Simulation summary

intermediate in the aqueous cleavage of the Si-N bond of Si(NHSiH3)(OH)2-NHSiH3 (a cluster model of silicon nitride) by HF with HCl, 3 further explicit waters, etchant at 1 mol/L, its parts already together, associative path; at this point: adduct; ωB97M-V/SMD//B3LYP-D4; Wiberg bond order (WBO) of the silicon–nitrogen bond to the leaving group: 0.41; partial charge on the central Si from IAO population analysis: 1.84 e; IAO charge on the leaving N: -0.94 e; new-bond Si–F Wiberg index: 0.49